Simulation summary

According to HSE06, CaBi<sub>2</sub>NbO<sub>6</sub> (space group R3) (remark: doubtful: it includes the strain energy of another functional's geometry) has an E<sub>f</sub> of -2.0 eV atom⁻¹. At the LDA level, HfSnPtTe<sub>6</sub> (space group P3m1) (P = 4.5 GPa) shows a density of states N(E) averaged over approximately E<sub>F</sub> ± 0.2 eV of 0.427 states/eV per atom. According to r2SCAN, erbium(III) phosphate (space group I4<sub>1</sub>/amd) has a total magnetic moment per atom of 0.5 μB/atom. At the PBEsol level, TiW<sub>2</sub>TaC<sub>4</sub> (space group P2/m) shows a density of states N(E) averaged over approximately E<sub>F</sub> ± 0.2 eV of 0.347 states/eV per atom.